Calculated properties

| Crystal | Space group | Functional | Result |
|---|---|---|---|
| Sn₄PbGeSi₂ | #8 | r2SCAN | density of states within about 0.4 eV of the Fermi level 0.119 states/eV per atom; highest zone-centre vibration of the computed cell 367.4 cm⁻¹; energy of mixing from Sn2GeSi and Sn2PbSi in the C2/m structure 7.070 meV/atom |
| CuAsS | #164 | WC | calculated band gap 0.00 eV |